Formula & Symmetry & Theory & Density [g/cm³] & Energy above competing phases [meV/atom] & Cohesive energy [eV/atom] & observed \\
\hline
α-Bi$_{2}$O$_{3}$ & P2$_{1}$/c, monoclinic & r²SCAN & 9.27 & -51 & 3.90 & density = 9.2 g/cm³ (α, directly measured density), cohesive energy = 3.61 eV per atom (heats of formation) \\